According to HSE06, the (100) surface of AgCuAl2Te4 (I-42m) (6.1 Å film) has an electron affinity of 4.20 eV.

According to MS-PBEl, a (101̄1) slab of CaMg₃ (P6₃/mmc, No. 194) (3.9-Å-thick slab) has a calculated band gap of 0.00 eV.

At the sX-LDA level, MgCd₂Te₃ (Cmc2₁, No. 36) shows a calculated smallest direct gap of 1.682 eV.

At the HSE06 level, the (110) surface of CoPt4Ni (P4/mmm) (5.7 Å film) (remark: doubtful: it includes the strain energy of another functional's geometry) shows a surface energy of 2.12 J/m².

At the r2SCAN level, a neutral S vacancy (site 2 of 3) in ordered PbCdS₁.₅Te₀.₅ (P1, No. 1) (pure-element reservoirs, 32-atom supercell) shows a defect formation energy of 2.36 eV.

At the r2SCAN level, neutral Au on the Pd site in Pd₆AuSn₁₂ (R3̄, No. 148) (supercell of 38 atoms) shows a mean outward shift of the defect site's first shell of neighbours of 0.072 Å and a largest shift of a host atom of 0.093 Å.

According to r2SCAN, ordered V₂Al₀.₂₅Ga₀.₇₅ (Immm, No. 71) has a volume of 13.8 Å³ per atom.

At the HSE06 level, neutral La on the Al site in La₂Ru₂Al (Immm, No. 71) (pure-element reservoirs, 35-atom supercell) (remark: doubtful: it includes the strain energy of another functional's geometry) shows a defect formation energy of 1.02 eV.